Within r2SCAN+rVV10, the etch step (*C)2(*CH)CH + HCl(g) → (*C)2CHCl + *CH2 (HCl breaking the C-C dimer bond) on diamond(100)-(2×1), with one H on each dimer atom (1.01 nm² cell) (remark: this method missed its lab check on barriers; a higher saddle may lie on the way; the saddle covers only a later part of the step) is found to have an E_a (from the adsorbed state) of 1.94 eV, an E(TS) − E(separated reactants) of 1.77 eV and an overall E_a (max. rise from any state to a later state) of 1.94 eV.

Within binary-encounter-Bethe (BEB) theory on G0W0 levels//ωB97X-D3(BJ), gaseous ZnCl (name: zinc monochloride) (remark: not checked against measurements) is found to have an ionization rate constant K_iz for Maxwellian electrons at T_e = 2 eV of 2.7e-16 m³/s, an ionization rate constant K_iz for Maxwellian electrons at T_e = 3 eV of 2e-15 m³/s, an ionization rate constant K_iz for Maxwellian electrons at T_e = 5 eV of 1.2e-14 m³/s and an ionization rate constant K_iz for Maxwellian electrons at T_e = 10 eV of 5.4e-14 m³/s.

Within LAK on r2SCAN geometries, a Zn atom (bonded to 4 O; 2.90 Å from the defect) at an O vacancy with one H 3.5 Å away (charge -1; as H on metal; the missing O was bonded to 1 In and 3 Zn; the metals nearest to the vacant site are Zn at 1.5 Å, Zn at 2.0 Å, Zn at 2.1 Å, In at 2.1 Å and In at 3.5 Å) in amorphous indium-zinc oxide (1:3 In:Zn) (remark: such values missed their lab check; a learned potential made the glass; it may ionize in a larger cell; metals trap two of the electrons, and in HSE06 such forms are almost never as stable as charge +1) is found to have a zinc-67 quadrupolar coupling C_Q of 17.5 MHz.

the reaction of HOCl with SiH(OH)2(SiH3) in water to give HCl and SiH(OH)2(OSiH3) (1 M undissociated species in pure water, implicit solvent only) was studied in PBE0-D3(BJ)/SMD//B3LYP-D4 (remark: checked against only a few measurements), where its change in Gibbs energy on reaction at 25 °C equals -439.8 kJ/mol.